DFT results

InGaAlN3 (P3m1), (11-20) in-plane biaxial strain of +1.5%, no out-of-plane cell relaxation; PBE; theoretical smallest direct gap: 1.391 eV